Simulation summary

r2SCAN+rVV10 predicts that the (110) surface of ScFeAl2 [P4/mmm] (6.2 Å film) has a DOS near E$_{F}$ (about ±0.2 eV) of 0.629 states/eV per atom and a highest spin moment of any atom of 2.620 μ_B.

DFT-HSE06 predicts that the (11-20) surface of Zr4C2SbS [P-6m2] (6.8 Å film) has a DOS near E$_{F}$ (about ±0.2 eV) of 0.408 states/eV per atom.

DFT (LDA) predicts that the (110) surface of VNi5 [C2/m] (12.5 Å film) has a DOS near E$_{F}$ (about ±0.2 eV) of 1.081 states/eV per atom.

r2SCAN+D3(BJ) predicts that VSnPtSe$_{6}$ [Cm, #8] has a DOS near E$_{F}$ (about ±0.2 eV) of 0.397 states/eV per atom, a spin polarization around the Fermi energy of 54.44 % and a highest spin moment of any atom of 1.590 μ_B.

HSEsol+SOC predicts that the (010) surface of NbCuSn [Pnma, #62] (7.8 Å film) has a DOS near E$_{F}$ (about ±0.2 eV) of 0.373 states/eV per atom.

DFT-HSE06 gives a slab cut parallel to the (100) plane of VRh$_{8}$ (about 8 Å thick ({110} on the underlying cubic axes), with Ir for the outermost Rh) a DOS near E$_{F}$ (about ±0.2 eV) of 0.748 states/eV per atom.

DFT-HSE06 predicts that the (110) surface of ZrRh$_{5}$In$_{4}$ [P4/mmm, #123] (9.2 Å film) has a DOS near E$_{F}$ (about ±0.2 eV) of 0.341 states/eV per atom.

DFT-r2SCAN gives a slab cut parallel to the (11-20) plane of BaAuGe (about 9 Å thick (on the ordered crystal's own axes), with Sr for the outermost Ba) a DOS near E$_{F}$ (about ±0.2 eV) of 0.905 states/eV per atom.

BLYP gives a slab cut parallel to the (0001) plane of Cu$_{3}$Si (about 8 Å thick, with Au for the outermost Cu) a DOS near E$_{F}$ (about ±0.2 eV) of 0.342 states/eV per atom.

mBEEF predicts that a slab cut parallel to the (010) plane of InPd$_{4}$Sb$_{3}$ (about 11 Å thick (on the ordered crystal's own axes), with Bi for the outermost Sb) (remark: doubtful) has a DOS near E$_{F}$ (about ±0.2 eV) of 0.496 states/eV per atom.

DFT-r2SCAN predicts that Ca5PdAu4 [P4/mmm] (remark: doubtful) has a DOS near E$_{F}$ (about ±0.2 eV) of 0.584 states/eV per atom.

DFT-PBEsol gives the (100) surface of Cu$_{2}$ZnAl$_{2}$ [Pmmn, #59] (8.1 Å film) a DOS near E$_{F}$ (about ±0.2 eV) of 0.358 states/eV per atom.

DFT-HSE06 predicts that the (100) surface of ZrTi$_{3}$Nb$_{3}$ [P2$_{1}$/m, #11] (13.3 Å film) has a DOS near E$_{F}$ (about ±0.2 eV) of 0.753 states/eV per atom.

MS0 gives the (10-11) surface of Ti2Pd2Sn [R-3m] (7.4 Å film) a DOS near E$_{F}$ (about ±0.2 eV) of 0.616 states/eV per atom, a spin polarization around the Fermi energy of 3.07 % and a highest spin moment of any atom of 1.157 μ_B.

optB86b-vdW predicts that the (010) surface of PtPd$_{5}$ [C2/m, #12] (8.2 Å film) has a DOS near E$_{F}$ (about ±0.2 eV) of 2.283 states/eV per atom.

DFT-HSE06 predicts that SrPt$_{2}$CuSi$_{2}$ [P-3m1, #164] has a DOS near E$_{F}$ (about ±0.2 eV) of 0.274 states/eV per atom.

DFT-r2SCAN gives TaPt$_{2}$S$_{3}$Se$_{3}$ [Cm, #8] a DOS near E$_{F}$ (about ±0.2 eV) of 0.477 states/eV per atom.

vdW-DF-cx gives the (11-20) surface of ordered Hf$_{1.5}$Zr$_{0.5}$CN [R3m, #160] (8.1 Å film) a DOS near E$_{F}$ (about ±0.2 eV) of 0.301 states/eV per atom.

DFT-HSE06 predicts that the (110) surface of Ta$_{3}$Ag$_{2}$ [I4/mmm, #139] (4.7 Å film) (remark: doubtful) has a DOS near E$_{F}$ (about ±0.2 eV) of 0.516 states/eV per atom.

AM05 gives GeTe$_{2}$ [C2/c, #15] a DOS near E$_{F}$ (about ±0.2 eV) of 0.113 states/eV per atom.

HISS predicts that the (100) surface of Zr$_{2}$ZnN [Cmcm, #63] (6.5 Å film) (remark: doubtful: the cells may differ in a second way, such as a distortion that only some of them made, so their differences needn't come from the stated change) has a DOS near E$_{F}$ (about ±0.2 eV) of 0.553 states/eV per atom.

DFT-HSE06 predicts that the (100) surface of CoNi$_{3}$Al$_{3}$ [Imm2, #44] (4.0 Å film) has a DOS near E$_{F}$ (about ±0.2 eV) of 0.328 states/eV per atom, a spin polarization around the Fermi energy of 4.98 % and a highest spin moment of any atom of 1.967 μ_B.

DFT-r2SCAN gives a slab cut parallel to the (001) plane of WMoIrAg (about 10 Å thick (on the ordered crystal's own axes), with Ta for the outermost Mo) a DOS near E$_{F}$ (about ±0.2 eV) of 0.599 states/eV per atom.

r2SCAN+rVV10 gives Ru$_{2}$CoCuAl$_{2}$ [P4/mmm, #123] a DOS near E$_{F}$ (about ±0.2 eV) of 0.997 states/eV per atom.